Computed values

PBEsol+D3 gives Li2S (dilithium sulfide) (Pnma) a Voigt–Reuss–Hill shear modulus of 30.84 GPa, a Hill-averaged Young's modulus of 76.31 GPa, a total energy with respect to the Fm-3m structure of 10.07 meV per atom, a Poisson's ratio (Voigt–Reuss–Hill average) of 0.237 and a v_L (polycrystal) of 6.933 km/s.
HSE06 predicts that ordered Sn0.5Si0.5C3 (Amm2) (-1% [010] uniaxial strain) has a theoretical band gap of 0.00 eV.